RuTa2(101) surface (space group No. 139), half a plane of Ru termination above Ta
functional: r²SCAN
work function: 4.05 eV

triclinic stannous pyrophosphate(001) surface, Sn termination above O, from the bulk band edges
functional: HSE06
electron affinity: 2.38 eV

CuHg2GaS4 (space group I-4), (110) surface, ending in half a plane of CuHg over S
functional: r²SCAN
outer atoms move out from slab middle (Cu): -0.78 Å
outer atoms move out from slab middle (Hg): -0.76 Å

2H-gallium phosphide(11-20) surface, GaP termination above GaP
functional: r²SCAN
outer atoms move out from slab middle (Ga): -0.42 Å
outer atoms move out from slab middle (P): 0.16 Å